Simulation summary

Within r2SCAN+rVV10, a Cl atom (bonded to Hf; Cl-Hf 2.34 Å; one of 2 alike) of intact adsorbed HfCl4 on TMS-silylated amorphous SiO₂ with 2.1 O-SiMe3 and 2.1 OH per nm² (surface concentration Γ = 0.69 nm⁻²) (remark: one small patch, and a learned potential made the glass; the surface is metastable, as it has a lower form) is found to have a z − z(top heavy atom of the adsorbate-free surface) of -0.1 Å.

A C atom (in C6O5W; bonded to O and W; C-O 1.15 Å, C-W 2.00 Å; one of 2 alike) of reacted W(CO)6 (split into C6O5W (on Si and Ti) and O (on Si and Ti)) on bare C54-phase TiSi₂(001) (surface concentration Γ = 0.64 nm⁻²) was studied in r2SCAN+rVV10 (remark: the thin slab distorts; the surface is metastable, as it has a lower form; other products may be lower), where its z − z(top heavy atom of the adsorbate-free surface) equals 4.9 Å.

Within r2SCAN+rVV10, a C atom (in a molecule with no bond to the surface; bonded to N and 2 C; C-N 1.38 Å, C-C 1.40 to 1.41 Å) of intact adsorbed benzotriazole on Ru(0001) with 1 ML of H in fcc sites (surface concentration Γ = 0.99 nm⁻²) is found to have a z − z(top heavy atom of the adsorbate-free surface) of 3.7 Å.

Within r2SCAN+rVV10, an F atom (bonded to Si of the surface; F-surface Si 1.61 Å) of reacted F2 (split into 2 × F (on Si)) on Cl/Si₀.₅Ge₀.₅(100)-(2×1) with two Cl per dimer, one on each atom (surface concentration Γ = 0.82 nm⁻²) (remark: one random arrangement of the alloy; other products may be lower) is found to have a z − z(top heavy atom of the adsorbate-free surface) of -0.3 Å.

Within r2SCAN+rVV10, a C atom (bonded to N and 3 C; C-N 1.49 Å, C-C 1.53 Å) of intact adsorbed SiH2(NHtBu)2 on clean NiSi(010) surface (indexed in Pnma with b as the shortest axis) (surface concentration Γ = 0.44 nm⁻²) (remark: the thin slab distorts; the surface is metastable, as it has a lower form) is found to have a z − z(top heavy atom of the adsorbate-free surface) of 4.2 Å.

An O atom (in O4Ru; bonded to Ru, and to Si of the surface; O-Ru 2.01 Å, O-surface Si 1.63 Å; one of 2 alike) of reacted RuO4 (inserted into a surface Si-Si bond) on bare Si(100), with buckled dimers (p(2×2)) (coverage 0.85 per nm²) was studied in r2SCAN+rVV10 (remark: other products may be lower), where its z − z(top heavy atom of the adsorbate-free surface) equals 1.2 Å.

Within r2SCAN+rVV10, an N atom (bonded to 2 C and Ta; N-C 1.45 Å, N-Ta 2.04 Å) of intact adsorbed Ta(NMe2)5 on monoclinic HfO₂ (1̄11) surface after fluorination (18.3 × 10¹⁴ F atoms/cm²) (surface concentration Γ = 0.76 nm⁻²) (remark: the surface is metastable, as it has a lower form; a bond of the surface opens) is found to have a z − z(top heavy atom of the adsorbate-free surface) of 4.9 Å.

A Cl atom (in Cl4Mo; bonded to Mo; Cl-Mo 2.31 Å) of the adsorbed product of the step MoCl5 → MoCl4* + Cl* on uncovered (111) face of gold (surface concentration Γ = 0.86 nm⁻²) was studied in r2SCAN+rVV10 (remark: the real surface's full reconstruction is left out; the product may have lower forms), where its z − z(top heavy atom of the adsorbate-free surface) equals 2.8 Å.

An F atom (bonded to Si of the surface; F-surface Si 1.61 Å) of reacted CF4 (split into CF2 (on N) and 2 × F (on Si)) on bare β-Si3N4(0001) (coverage 0.67 per nm²) was studied in r2SCAN+rVV10 (remark: the surface is metastable, as it has a lower form; other products may be lower), where its z − z(top heavy atom of the adsorbate-free surface) equals -0.5 Å.

A Zr atom (in C9H17N2Zr; bonded to 2 N and 5 C, and to 3 O of the surface) of the adsorbed product of the step O-H* + ZrCp(NMe2)3 → O-Zr(C5H5)(NMe2)2* + HNMe2 on hydroxylated monoclinic ZrO2(001), with 7.5 bridging OH per nm² (coverage 0.93 per nm²) was studied in r2SCAN+rVV10 (remark: the product may have lower forms), where its z − z(top heavy atom of the adsorbate-free surface) equals 1.3 Å.

An F atom (bonded to C; F-C 1.33 Å) of intact adsorbed octafluorocyclobutane on pristine AlN (101̄0) facet (surface concentration Γ = 1.08 nm⁻²) was studied in r2SCAN+rVV10, where its z − z(top heavy atom of the adsorbate-free surface) equals 2.3 Å.